Computed values

When the aqueous cleavage of the Ge-Ge bond of Ge(OGeH3)3-GeH3 (a cluster model of germanium under its native oxide) by OH⁻ (3 additional explicit water molecules, 1 M etchant, associative mechanism) is calculated with r2SCAN-D4/SMD//B3LYP-D4 (remark: this method missed its lab check), the Gibbs free energy of the reactant complex relative to the separated reactants at 25 °C is 27.0 kJ mol⁻¹, the ΔG_TS1 relative to the sum of the isolated reactants (Ge–O bond making, T = 25 °C) is 46.2 kJ mol⁻¹, the ΔG of the first intermediate (adduct) vs. separated reactants at 25 °C is 11.7 kJ mol⁻¹, the ΔG(TS2, Ge–Ge cleavage) vs. separated reactants at 25 °C is 71.8 kJ mol⁻¹, the ΔG of the second intermediate vs. separated reactants (bond broken, new group bound to the center, 25 °C) is 54.4 kJ mol⁻¹ and the Gibbs free energy of TS3 (H transfer) relative to the separated reactants at 25 °C is 60.3 kJ mol⁻¹.
When Si-Si bond cleavage in SiH(OH)2-SiH3 (a cluster model of silicon) by F⁻ in aqueous solution (3 additional explicit water molecules, 1 M etchant, associative mechanism) is calculated with r2SCAN-D4/SMD//B3LYP-D4 (remark: this method missed its lab check), the Gibbs free energy of the reactant complex relative to the separated reactants at 25 °C is 2.9 kJ mol⁻¹, the ΔG_TS1 relative to the sum of the isolated reactants (Si–F bond making, T = 25 °C) is 30.2 kJ mol⁻¹, the G(adduct intermediate) − G(separated reactants) at 25 °C is 26.3 kJ mol⁻¹, the free energy of the second transition state (Si–Si bond breaking with hydrogen transfer) with respect to the isolated reactants at 25 °C is 44.0 kJ mol⁻¹ and the ΔGPC relative to isolated reactants (T = 25 °C) is -91.1 kJ mol⁻¹.
When the aqueous reaction of OH⁻ and N(CH3)4⁺ with Si(NH2)3-N(SiH3)2 (a model cluster for Si3N4) that breaks the Si–N bond (microsolvated by 3 additional H2O, c(preassociated etchant) = 1 mol/L, associative path) is calculated with LC-ωPBE-D3(BJ)/SMD//B3LYP-D4 (remark: this method missed its lab check), the Gibbs free energy of the reactant complex relative to the separated reactants at 25 °C is 20.8 kJ mol⁻¹, the ΔG_TS1 relative to the sum of the isolated reactants (Si–O bond making, T = 25 °C) is 55.5 kJ mol⁻¹, the G(adduct intermediate) − G(separated reactants) at 25 °C is 35.7 kJ mol⁻¹, the ΔG(TS2, Si–N cleavage + H transfer) vs. separated reactants at 25 °C is 64.5 kJ mol⁻¹ and the ΔGPC relative to isolated reactants (T = 25 °C) is -21.2 kJ mol⁻¹.
When SiGe cluster model SiH2(GeH3)-H undergoing Si-H oxidation by aqueous HO2⁻ (with 3 extra water molecules treated explicitly, 1 mol L⁻¹ etchant, oxidation via a multistep mechanism) is calculated with ωB97M-V/C-PCM//B3LYP-D4 (remark: this method missed its lab check), the Gibbs free energy of the reactant complex relative to the separated reactants at 25 °C is 25.4 kJ mol⁻¹, the ΔG_TS1 relative to the sum of the isolated reactants (Si–O bond making, T = 25 °C) is 28.9 kJ mol⁻¹, the G(adduct intermediate) − G(separated reactants) at 25 °C is -0.1 kJ mol⁻¹ and the ΔGPC relative to isolated reactants (T = 25 °C) is -420.0 kJ mol⁻¹.
When the aqueous wet-etch step in which two HF together break the Si-O bond of the SiO2 model Si(OH)3-OSi(OH)3 (microsolvated by 3 additional H2O, c(preassociated etchant) = 1 mol/L, associative path) is calculated with PBE0-D3(BJ)/SMD//B3LYP-D4 (remark: this method missed its lab check), the Gibbs free energy of the reactant complex relative to the separated reactants at 25 °C is 13.5 kJ mol⁻¹, the ΔG_TS1 relative to the sum of the isolated reactants (Si–F bond making, T = 25 °C) is 50.2 kJ mol⁻¹, the G(adduct intermediate) − G(separated reactants) at 25 °C is 33.0 kJ mol⁻¹, the relative Gibbs energy of TS2 at 25 °C (Si-O cleavage and 2 H transfers, separated reactants set to zero) is 44.6 kJ mol⁻¹ and the ΔGPC relative to isolated reactants (T = 25 °C) is 6.8 kJ mol⁻¹.
When the aqueous cleavage of the Ge-H bond of GeH(GeH3)2-H (a cluster model of germanium) by two HF (3 additional explicit water molecules, 1 M preassociated etchant, direct pathway without adduct formation) is calculated with ωB97M-V/SMD//B3LYP-D4 (remark: this method missed its lab check), the Gibbs free energy of the reactant complex relative to the separated reactants at 25 °C is 30.1 kJ mol⁻¹, the ΔG‡ vs. separated reactants (Ge–F formation, Ge–H cleavage, 4 H transfers, 25 °C) is 139.1 kJ mol⁻¹ and the ΔGPC relative to isolated reactants (T = 25 °C) is 19.6 kJ mol⁻¹.
When Ga–N bond cleavage in [Ga(OH)3–NH2]⁻ (a cluster model of GaN in alkaline solution) by aqueous HF2⁻ (with 3 extra explicit water molecules and 1 M etchant, route where the new group first attaches to the metal) is calculated with LC-ωPBE-D3(BJ)/SMD//B3LYP-D4 (remark: this method missed its lab check; continuum solvation is poor at so high a charge; includes the metal's uptake of water; the metal may hold too few waters), the Gibbs free energy of the reactant complex relative to the separated reactants at 25 °C is -32.9 kJ mol⁻¹, the ΔG_TS1 relative to the sum of the isolated reactants (Ga–F bond making, T = 25 °C) is -16.7 kJ mol⁻¹, the Gibbs free energy of the intermediate (bond intact, new non-water ligand on the metal) relative to the separated reactants at 25 °C is -42.5 kJ mol⁻¹, the Gibbs energy of the Ga–N cleavage transition state (TS2) at 25 °C measured from the reactants at infinite separation is -25.1 kJ mol⁻¹ and the ΔGPC relative to isolated reactants (T = 25 °C) is -34.2 kJ mol⁻¹.
When the wet chemical oxidation of the Ge-Si bond in SiGe (cluster model Ge(GeH3)2(OH)-SiH3) by HO2⁻ in water (with 3 extra water molecules treated explicitly, 1 mol L⁻¹ etchant, oxidation via a multistep mechanism) is calculated with ωB97M-V/C-PCM//B3LYP-D4 (remark: this method missed its lab check), the Gibbs free energy of the reactant complex relative to the separated reactants at 25 °C is 6.7 kJ mol⁻¹, the ΔG_TS1 relative to the sum of the isolated reactants (Si–O bond making, T = 25 °C) is 27.3 kJ mol⁻¹, the Gibbs energy at 25 °C of intermediate 1 (bond not yet cleaved) with respect to the infinitely separated reactants is -1.9 kJ mol⁻¹, the G_IM2 − ΣG(isolated reactants) at 25 °C (bond-cleaved intermediate with the vacated site unoccupied) is -25.9 kJ mol⁻¹, the Gibbs energy of the third transition state relative to the separated reactants (Ge-O forms and O-O breaks, 25 °C) is 4.7 kJ/mol and the ΔGPC relative to isolated reactants (T = 25 °C) is -449.9 kJ mol⁻¹.
We ran ωB97M-V/C-PCM//B3LYP-D4 on the aqueous reaction Si(OH)2F-NHSiH3 + HF + H3O⁺ (Si–N cleavage, silicon nitride cluster model) (microsolvated by 3 additional H2O, c(preassociated etchant) = 1 mol/L, associative path) (remark: this method missed its lab check) and found that its Gibbs free energy of the reactant complex relative to the separated reactants at 25 °C is 30.8 kJ mol⁻¹, its first transition-state free energy with respect to infinitely separated reactants (silicon–fluorine bond formation and hydrogen transfer, 25 °C) is 35.8 kJ mol⁻¹, its G(adduct intermediate) − G(separated reactants) at 25 °C is -24.1 kJ mol⁻¹, its Gibbs energy of the Si–N cleavage transition state (TS2) at 25 °C measured from the reactants at infinite separation is -3.8 kJ mol⁻¹ and its ΔGPC relative to isolated reactants (T = 25 °C) is -75.1 kJ mol⁻¹.
When the aqueous cleavage of the Si-N bond of Si(NH2)F2-N(SiH3)2 (a cluster model of silicon nitride) by HF with H3O⁺ (3 further explicit waters, etchant at 1 mol/L, its parts already together, associative path) is calculated with PBE0-D3(BJ)/SMD//B3LYP-D4 (remark: this method missed its lab check), the Gibbs free energy of the reactant complex relative to the separated reactants at 25 °C is 14.2 kJ mol⁻¹, the first transition-state free energy with respect to infinitely separated reactants (silicon–fluorine bond formation and hydrogen transfer, 25 °C) is 18.9 kJ mol⁻¹, the ΔG of the first intermediate (adduct) vs. separated reactants at 25 °C is -31.9 kJ mol⁻¹, the free energy of the second transition state (formation of the Si–O bond) relative to the isolated reactants at 25 °C is -9.1 kJ mol⁻¹, the ΔG of the second intermediate vs. separated reactants (adduct, 25 °C) is -24.4 kJ mol⁻¹ and the Gibbs free energy of TS3 (H transfer) relative to the separated reactants at 25 °C is -13.9 kJ mol⁻¹.
We ran LC-ωPBE-D3(BJ)/SMD//B3LYP-D4 on Si-O bond breaking by HF in the water-solvated Si(CH3)3-OH cluster model of a low-permittivity organosilicate (3 additional explicit water molecules, 1 M etchant, direct pathway without adduct formation) (remark: this method missed its lab check) and found that its Gibbs free energy of the reactant complex relative to the separated reactants at 25 °C is 23.2 kJ mol⁻¹, its relative free energy of the TS (Si-F formation and Si-O cleavage, separated reactants = 0, 25 °C) is 95.2 kJ mol⁻¹ and its ΔGPC relative to isolated reactants (T = 25 °C) is 5.6 kJ mol⁻¹.
When the aqueous cleavage of the Si-N bond of Si(NH2)2F-NHSiH3 (a cluster model of silicon nitride) by NH2OH (by its O) (3 additional explicit water molecules, 1 M etchant, associative mechanism) is calculated with PBE0-D3(BJ)/SMD//B3LYP-D4 (remark: this method missed its lab check), the Gibbs free energy of the reactant complex relative to the separated reactants at 25 °C is 18.9 kJ mol⁻¹, the ΔG_TS1 relative to the sum of the isolated reactants (Si–O bond making, T = 25 °C) is 41.5 kJ mol⁻¹, the ΔG of the first intermediate (adduct) vs. separated reactants at 25 °C is 28.5 kJ mol⁻¹, the G_rel of the 2nd TS (H transfer, 25 °C, reference: reactants at infinite separation) is 26.6 kJ mol⁻¹, the ΔG of the second intermediate vs. separated reactants (adduct, 25 °C) is 24.7 kJ mol⁻¹ and the G(INT3, adduct) − G(separated reactants) at 25 °C is -21.7 kJ mol⁻¹.